Simulation summary

Crystal, Space group, Case, Method, Remark, Bulk modulus [GPa]
CuSn2, Fm-3m, on the lattice of IrSn2, vdW-DF-C09, -, 82
Al4Ga2P3As3, "P3m1, trigonal", -, GAM, -, 70
Ge6H22N2O6P2, "P2_1/c, monoclinic", -, rVV10, -, 11
Ir3MoTi4, "I4/mmm, tetragonal", on the lattice of Hf4MoIr3, DFT-HSE06, -, 103
MgNi6Ga, P4/mmm, -, DFT-HSE06, -, 153
SrSbS4, P-1, -, MACE-MPA-0 (machine-learned potential), doubtful: it relaxed to a cell whose proportions differ from the given one's by over 8%, 25
ScCr2AlO6, R3, -, DFT-r2SCAN, -, 228
Fe3As, "Pm-3m, cubic", -, DFT-PBEsol, -, 57
TlSbF6, R-3m, started as R-3m, DFT-r2SCAN, -, 24
Cu4Ag3Ni, "P2/m, monoclinic", -, DFT-PBEsol, -, 151
Al2CoIr2MoTi2, "P-4m2, tetragonal", -, DFT-r2SCAN, doubtful, 205
Ga12Ti, "Im-3, cubic", -, DFT-PBEsol, -, 75